We ran DFT (PBEsol) on Zn3In2Si3N8 [No. 6] and found that its cell volume per atom is 11.6 Å3/atom.